DFT results

LiNbO3-type FeScO₃ | r²SCAN+U | isochoric specific heat at 298 K: 0.643 J/(g K)
MgAlO(PO₄) (space group P2₁/c, monoclinic) | r²SCAN | isochoric specific heat at 298 K: 0.776 J/(g K)
HoMnO₃ (space group Pnma, orthorhombic) | r²SCAN+U | isochoric specific heat at 298 K: 0.365 J/(g K)
La₂Cu₂O₂SeS (space group P4mm, tetragonal) | r²SCAN | isochoric specific heat at 298 K: 0.331 J/(g K)